DFT results

Task: estimate the r²SCAN result for AmLiO2 (Pnma, No. 62).
Answer: calculated energy gap Eg in the insulating spin channel 4.83 eV

Task: estimate the r²SCAN result for Cu3OF5 (P1, No. 1).
Answer: calculated energy gap Eg in the insulating spin channel 1.12 eV

Q: What does r²SCAN give for Pu3AsO3 (R-3, No. 148)?
A: The calculated energy gap Eg in the insulating spin channel is 1.29 eV.

Task: estimate the r²SCAN result for Cu2RbF4 (I41/a, No. 88).
Answer: calculated energy gap Eg in the insulating spin channel 2.10 eV

Task: estimate the r²SCAN result for MnCe2Na3S6 (C2/m, No. 12).
Answer: calculated energy gap Eg in the insulating spin channel 2.45 eV

Q: What does r²SCAN give for MnO4 (P2/m, No. 10)?
A: The calculated energy gap Eg in the insulating spin channel is 1.43 eV.

Q: What does r²SCAN give for Cu4BaO4 (P4/nbm, No. 125)?
A: The calculated energy gap Eg in the insulating spin channel is 1.96 eV.

Q: What does r2SCAN+U give for Np3Hg2CsCl12 (C2/m, No. 12)?
A: The calculated energy gap Eg in the insulating spin channel is 1.44 eV.

Task: estimate the r2SCAN+U result for PuCe6O12 (R-3, No. 148).
Answer: calculated energy gap Eg in the insulating spin channel 4.14 eV

Task: estimate the r²SCAN result for AcAm3N4 (Cmmm).
Answer: calculated energy gap Eg in the insulating spin channel 0.92 eV

Q: What does r2SCAN+U give for PtNiCa2O6 (P21/c, No. 14)?
A: The calculated energy gap Eg in the insulating spin channel is 2.34 eV.

Q: What does r²SCAN give for Eu6AsO12 (R-3)?
A: The calculated energy gap Eg in the insulating spin channel is 4.30 eV.

Q: What does r²SCAN give for SrScB2O6 (R-3, No. 148)?
A: The calculated energy gap Eg in the insulating spin channel is 5.96 eV.

Task: estimate the r²SCAN result for NaCu3F6 (Cmmm).
Answer: calculated energy gap Eg in the insulating spin channel 2.40 eV

Q: What does r2SCAN+U give for Mn4Cu3HoO12 (Im-3, No. 204) (remark: 4f levels left out)?
A: The calculated energy gap Eg in the insulating spin channel is 2.46 eV.

Task: estimate the r2SCAN+U result for CePuI4 (Imma).
Answer: calculated energy gap Eg in the insulating spin channel 3.57 eV